DFT results

ordered Cd0.8Hg0.2Se0.4Te0.6 [Cm, No. 8], Bi-on-Te substitution (site 2 of 3), on 1 of 9 sublattice sites; DFT (r2SCAN) (remark: doubtful: the moment doesn't fit the electron count, so bands are partly filled on this k-mesh); cell spin magnetic moment: 0.556 μB; largest atomic spin magnetic moment: 0.111 μB
ordered BiSbSe1.5Te1.5, neutral Sb on the Te site (6-fold site) in a sheet, simulation box of 20 atoms; DFT (PBEsol) (remark: doubtful); cell spin magnetic moment: 0.326 μB; largest atomic spin magnetic moment: 0.054 μB